First-principles data

When the reaction O-SnCl3* + H2O → O-SnCl2(OH)* + HCl (co-reactant's ligand exchange; following O-H* + SnCl4 → O-SnCl3* + HCl; the grafted Sn is bonded to one O of the surface) on (101) surface of α-cristobalite SiO2 with 4.9 Q³ silanols per nm² (1.63 nm² cell) is calculated with HSE06-D3(BJ)//r2SCAN+rVV10 with a ωB97M-V cluster correction (remark: r2SCAN+rVV10 missed its lab check on barriers), the activation barrier (from the adsorbed state) is 1.10 eV, the transition-state energy (relative to the separated reactants) is 0.08 eV, the reverse barrier (from the adsorbed products) is 0.11 eV and the overall barrier (largest rise from any state to a later one, desorption included) is 1.42 eV.

We ran rev-vdW-DF2 on an ordered monolayer of the phosphonic acid C6H6F9O3P (R-PO(OH)2 → RPO3H* + ½ H2, R = 1H,1H,2H,2H-perfluorohexyl) on pristine Au(111) (2.29 molecules per nm², 1 per cell) (remark: this kind of calculation missed its lab check; without the herringbone reconstruction) and found that its monolayer thickness (from the uncoated surface's top atom to the molecules', not counting H) is 7.8 Å.

When (001)-oriented polar orthorhombic Hf0.5Zr0.5O2 (space group Pca2_1) between short-circuited titanium-terminated TiN(111) electrodes (8 cation planes thick, ordered alloy, rock-salt TiN strained to fit the film, abrupt single-domain model, polarization counted from cubic fluorite, with Mo in place of the metal of the electrode's first plane at its top interface, polarized away from the top interface) is calculated with LDA on r2SCAN+rVV10 geometries (remark: not checked against measurements; the film became distorted at an interface), the out-of-plane electric field in the film (negative if it opposes the polarization) is -4.6 MV/cm.

We ran r2SCAN+rVV10 on wurtzite GaN with 33.3% Lu on the cation sublattice ((0001) film at +2% biaxial strain, one quasi-random Ga32Lu16N48 cell, single domain) (remark: not checked against measurements) and found that its piezoelectric constant e33 is 2.31 C/m², its piezoelectric constant e31 is -0.53 C/m², its piezoelectric constant e15 is -0.17 C/m² and its piezoelectric constant e31,f of a clamped film is -1.86 C/m².

We ran binary-encounter-Bethe (BEB) theory on G0W0 levels//ωB97X-D3(BJ) on gaseous SiCpF3 (name: (cyclopentadienyl)trifluorosilane) (remark: this method missed its lab check) and found that its peak total electron-impact ionization cross section is 16.8 Å².

We ran HSE06 on the P–vacancy complex (PSi–VSi) in zircon-type ZrSiO4 (charge 0, spin 1/2, about Cs symmetry, nucleus: Si with 4 O at 1.62 to 1.64 Å, 3.38 Å from the atom with the most spin) (remark: the isotropic part lacks core polarization) and found that its isotropic ²⁹Si hyperfine coupling a is 0.24 MHz and its axial ²⁹Si hyperfine coupling b (A∥ = a + 2b) is -0.38 MHz.

When the gas-phase ligand-exchange reaction ScCl3 + In(CH3)3 → Sc(CH3)Cl2 + In(CH3)2Cl is calculated with collision-limit rate theory on PBE0-D3(BJ)//ωB97X-D3(BJ) (remark: not checked against measurements; no saddle was found, and the real rate may be far lower; the pair may be trapped as a complex), the log10 of an upper bound on the rate constant in cm³ molecule⁻¹ s⁻¹ (100 °C, high-pressure limit) is -16.2, the log10 of an upper bound on the rate constant in cm³ molecule⁻¹ s⁻¹ (200 °C, high-pressure limit) is -14.6, the log10 of an upper bound on the rate constant in cm³ molecule⁻¹ s⁻¹ (300 °C, high-pressure limit) is -13.5 and the log10 of an upper bound on the rate constant in cm³ molecule⁻¹ s⁻¹ (400 °C, high-pressure limit) is -12.8.

When the Au–Na complex (Au_Si–Na_i) in diamond cubic silicon (space group Fd-3m) (net spin 0 μB at charge 0 and 1 μB at charge -1, in a metastable form at charge 0) is calculated with HISS (remark: the spin is unsure; a lower electronic state was found; the carrier changes its orbital on the way; such barriers missed their lab check, and real ones can be far lower), the classical capture barrier from the configuration-coordinate curves (electron capture at charge 0) is 0.75 eV and the Marcus capture barrier (electron capture at charge 0) is 0.22 eV.

We ran optB86b-vdW on r2SCAN geometries on the Ti interstitial (Ti_i) in hexagonal niobium nitride (space group P-6m2) (remark: not checked against measurements) and found that its solution energy (against bulk Ti) is 9.40 eV.

When As on Te's site next to P on Te's site in zinc-blende CdTe (space group F-43m) (charge +2, C1 symmetry, local vibrational mode: the 4th highest of 5 found about its light atoms, mostly of atoms other than the defect's P) is calculated with r2SCAN (remark: the defect has a further local mode, which wasn't calculated), the share of the mode's kinetic energy (on an As 2.33 Å from the defect's P) is 0.54, the share of the mode's kinetic energy (on a nearby Cd) is 0.30, the share of the mode's kinetic energy (on the defect's P) is 0.04 and the share of the mode's kinetic energy (on a nearby Te) is 0.03.

When the intermediate in the aqueous oxidation of the Si-Si bond of SiH(SiH3)F-SiH3 (a cluster model of silicon) by H2O2 with NH3 (3 further explicit waters, etchant at 1 mol/L, its parts already together, multistep oxidation; at this point: adduct) is calculated with ωB97M-V/SMD//B3LYP-D4, the Si-Si Wiberg bond order (bond to the leaving group) is 0.95, the intrinsic atomic orbital charge on the central Si is 0.77 e, the intrinsic atomic orbital charge on the leaving Si is 0.33 e and the Si-O Wiberg bond order (new bond) is 0.43.

We ran LAK on r2SCAN geometries on 3C-SiC (F-43m) with Ti on 3.12% of the Si sites (1.5×10²¹ cm⁻³) (periodic array of neutral dopants, at the undoped r2SCAN lattice, no spin-orbit coupling) (remark: not checked against measurements) and found that its mean energy of the Ti d level in the conduction band (above the valence band edge) is 3.50 eV, its bottom of the Ti d level in the conduction band (above the valence band edge) is 2.83 eV, its top of the Ti d level in the conduction band (above the valence band edge) is 4.50 eV, its filling of the Ti d level in the conduction band is 0.0 % and its share on Ti of the Ti d level in the conduction band is 60 %.

When a Ga atom (neighbours O at 1.80, 1.92 and 1.93 Å; H at 1.53 Å; nearest metal Ga at 2.89 Å; 1.53 Å from the defect) at an O vacancy holding two H (charge +2; as one H on metal and a hydroxyl; the missing O was bonded to 2 In and 1 Ga; nearest metals Ga at 1.9 Å, In at 2.3 Å, In at 2.4 Å, In at 3.4 Å and Ga at 3.5 Å) in a-In-Ga-O (cation ratio In:Ga = 1:2) is calculated with r2SCAN ΔSCF (remark: not checked against measurements; a learned potential made the glass; includes a lasting rearrangement of the glass; without the cell's charged background, about 0.2 eV higher per unit of positive charge), the core-level Ga 2p binding-energy shift (relative to its element's mean in the defect-free film) is -0.03 eV.

We ran r2SCAN on platinum interstitial in amorphous HfO2 (charge 0, mean over cells' lowest sites) (remark: a learned potential made the glass) and found that its Bader charge of Pt is -0.07 e and its net spin moment is 0.0 μB.

We ran rev-vdW-DF2 on the reaction CoCp(CO)2* → Co(cyclo[CCHCHCHCH])(CO)2* + H* on Si-terminated CoSi2(111) precovered with 2.0 (Cp) per nm² (1.49 nm² cell) (remark: this method missed its lab check on clean surfaces' barriers; the layer rearranges into a higher form than its reference, and a lower one may exist; the search may have missed a lower arrangement of the layer) and found that its activation barrier from the adsorbed reactant is 1.02 eV, its energy of the transition state relative to the gas-phase reactant is -0.19 eV and its energy of the transition state less that on the clean surface, both relative to the gas is 0.34 eV.

We ran HSE06-D3(BJ)//r2SCAN+rVV10 on the etch step (*N)SiCl3 + HF(g) → *NH + SiCl3F(g) (HF breaking the last Si-N back bond; once the site has reacted with 2 HCl) on β-Si3N4(0001) with 6.0 Cl and 6.0 NH per nm² (1.50 nm² cell) (remark: r2SCAN+rVV10 missed its lab check on barriers; a higher saddle may lie on the way; includes the strain of a crowded layer) and found that its activation barrier (from the adsorbed state) is 0.90 eV, its transition-state energy (relative to the separated reactants) is 0.69 eV, its reverse barrier (from the adsorbed products) is 2.64 eV and its overall barrier (largest rise from any state to a later one, desorption included) is 0.90 eV.

When an N atom (in NH2; bonded to 2 H, and to 2 W of the surface; one of 2 alike) of the adsorbed product of the step N2H4 → NH2* + NH2* (N2H4 dissociates at its N-N bond) on pristine W(110) (coverage 0.88 per nm²) is calculated with RPBE ΔSCF on r2SCAN+rVV10 geometries (remark: not checked against measurements; the product may have lower forms), the core-level N 1s binding-energy shift (relative to N bonded to 2 H and N in gaseous N2H4, after adding the adsorbate-free surface's work function) is -2.93 eV.

When the O atom (of those within 4 Å) whose 1s level changes most at an O vacancy holding one H (charge +1) in a-InGaZnO (In:Ga:Zn = 3:2:1) is calculated with r2SCAN ΔSCF (remark: not checked against measurements; a learned potential made the glass; some sites include a lasting rearrangement of the glass), the scatter (1σ) of the core-level O 1s binding-energy shift (over 25 sites) is 0.55 eV.

When the reaction Cu(hfac)2* → Cu(hfac)* + hfac* on Al/Cu-terminated η2-CuAl(001) (axes b < c < a) (hfac: hexafluoroacetylacetonate) is calculated with harmonic transition-state theory on RPBE//rev-vdW-DF2 (remark: it probably has a faster way to split; an earlier saddle may be higher), the log10 of the forward rate constant in s⁻¹ (200 °C) is 11.5, the log10 of the forward rate constant in s⁻¹ (300 °C) is 11.7, the log10 of the forward rate constant in s⁻¹ (400 °C) is 11.8, the log10 of the backward rate constant in s⁻¹ (300 °C, per site at unit coverages) is 1.4 and the log10 of the reaction probability per collision from the gas (300 °C) is 0.0.

When interstitial H near the interface of orthorhombic Hf0.5Zr0.5O2(100) on amorphous Al2O3 (1.4 Å into the amorphous Al2O3 from interface 1, bonded to 1 O at charge +1, bonded to 1 Hf + 1 Zr at charge -1) is calculated with HSE06 (remark: one site in one model; the H stays a proton, with its electrons on the stack's own atoms; its depth differs with its charge; this method missed its lab check), the effective correlation energy U (charge 0) is -1.90 eV.

When Al at the Si site near the SiO2-on-Al0.25Ga0.75N polar-face interfaces (5.9 Å into the amorphous SiO2 from interface 1, the metal face, (0001), of Al0.25Ga0.75N against SiO2, at a site bonded to 4 O) is calculated with TASK (remark: one site in one model; one charge is only metastable; the same calculation in HSE06 missed its lab check), the transition level above valence band of Al0.25Ga0.75N (0/-1) is -0.07 eV.

When the etch step (*Ge)(*GeF)2GeF + HF(g) → (*GeF)2GeF2 + *GeH (HF breaking the Ge-Ge back bond) on slab of Ge(110) whose top-layer atoms are each capped with one F (1.36 nm² cell) is calculated with HSE06-D3(BJ)//r2SCAN+rVV10 (remark: r2SCAN+rVV10 missed its lab check on barriers), the activation barrier (from the adsorbed state) is 1.48 eV, the transition-state energy (relative to the separated reactants) is 1.20 eV, the reverse barrier is 0.95 eV and the overall barrier (largest rise from any state to a later one) is 1.48 eV.

When CH3 adsorbed on the F-precovered Si-terminated C54-TiSi2(111) surface (15.4 F/nm²) (1.36 nm² cell) is calculated with rev-vdW-DF2 (remark: the surface itself rearranges; the layer rearranges into a higher form than its reference, and a lower one may exist; the layer has a lower arrangement that the search missed; may include a further rebuilding of the surface), the net Bader charge on the adsorbate is -0.57 e, the work function change on adsorption is -0.63 eV and the highest harmonic wavenumber of the adsorbate is 3067 cm-1.

When the Ca–S complex (CaHf–SO) in monoclinic hafnium oxide (space group P21/c) (charge -1, spin 1/2, on the O site with 3 Hf at a mean 2.08 Å, about C1 symmetry, nucleus: S with 2 O at 2.35 to 2.57 Å, 3 Hf at 2.43 to 2.75 Å and 1 Ca at 2.90 Å, part of the defect and with the most spin) is calculated with DD-PBE0 on HSE06 geometries (remark: this charge is never the stable one), the quadrupole coupling eQVzz/h of ³³S is -31.3 MHz and the net spin on the atom (in its Voronoi cell) is 0.580 electrons.

When the Mn–O complex (MnGa–ON) in wurtzite gallium nitride (charge +1, spin 2, about Cs symmetry, nucleus: Ga with 4 N at 1.94 to 1.95 Å, 3.11 Å from the atom with the most spin, mean of 2 alike) is calculated with DD-PBE0 on HSE06 geometries, the quadrupole coupling eQVzz/h of ⁶⁹Ga is 4.90 MHz and the net spin on the atom (in its Voronoi cell) is 0.011 electrons.

We ran r2SCAN on HSE06 geometries on Al on Si's site next to Si on Hf's site in HfSiO4 (space group I41/amd) (charge 0, spin 1/2, about C1 symmetry, nucleus: O with 2 Si at 1.64 to 1.93 Å and 1 Hf at 2.19 Å, 2.48 Å from the atom with the most spin) (remark: a lower, rearranged state exists) and found that its quadrupole coupling eQVzz/h of ¹⁷O is 4.21 MHz and its net spin on the atom (in its Voronoi cell) is 0.015 electrons.

We ran transition-state theory on r2SCAN+rVV10 with PBEsol's prefactor on a single Pd adatom at an A step (with a square microfacet) of Pt(111) (remark: this method missed its lab check on barriers; the slab's magnetism may be an artefact; the prefactor is assumed, and may be tenfold off) and found that its rate per path of descending the step by exchange (25 °C) is 63 s⁻¹, its rate per path of descending the step by exchange (100 °C) is 8200 s⁻¹, its rate per path of descending the step by exchange (250 °C) is 2.1e+06 s⁻¹ and its rate per path of descending the step by exchange (400 °C) is 4.6e+07 s⁻¹.

We ran r2SCAN with semicore states on an In atom (bonded to 6 O at 2.12 to 2.42 Å) in a-In-Zn-O (cation ratio In:Zn = 1:1) (defect-free, quenched sample 5) (remark: such values missed their lab check, which had only other elements; a learned potential made the glass) and found that its quadrupole coupling C_Q of ¹¹⁵In is -58 MHz.

We ran HSE06 + transition-state theory with a kT/h prefactor on a regular Al-O bond near the Al2O3/4H-SiC(0001) interface (1.3 Å into the amorphous Al2O3 from interface 1, the Si face, (0001), of 4H-SiC against Al2O3, total charge 0, reaction: Al-O + H2 → Al-H + H-O) (remark: one path at one site in one model; the bonds that change differ from those named; not checked against measurements) and found that its log10 of the zero-point-corrected forward rate per second (at 125 °C) is -1.5, its log10 of the zero-point-corrected forward rate per second (at 400 °C) is 4.6, its log10 of the zero-point-corrected reverse rate per second (at 125 °C) is 9.5 and its log10 of the zero-point-corrected reverse rate per second (at 400 °C) is 11.1.

We ran DD-r2SCAN on the P–P complex (PC–PSi) in 4H-silicon carbide (on the hexagonal site of C and the quasi-cubic site of Si, net spin 0 μB at charge +2 and 1 μB at charge +1) (remark: one charge is never the lowest (negative U); the pair isn't bound at some charges; from an extrapolated curve; such values missed their lab check) and found that its relaxation energy (charge +1, from the geometry of charge +2) is 0.51 eV and its Huang Rhys factor (charge +1, from the geometry of charge +2) is 10.

When W incorporated on the Ga sublattice (WGa) in zinc-blende gallium phosphide (space group F-43m) (charge +1, spin 1, about Td symmetry, nucleus: P with 1 W at 2.36 Å and 3 Ga at 2.40 Å, 2.36 Å from the atom with the most spin, mean of 4 alike) is calculated with HSE06 (remark: the isotropic part lacks core polarization), the principal ³¹P hyperfine value (smallest in size) is -46.5 MHz, the principal ³¹P hyperfine value (middle in size) is -46.5 MHz and the principal ³¹P hyperfine value (largest in size) is -58.9 MHz.

When gaseous YEt(NH2) (name: amido(ethyl)yttrium) is calculated with ωB97M-V//ωB97X-D3(BJ) (remark: not checked against measurements), the adiabatic electron affinity is 0.83 eV.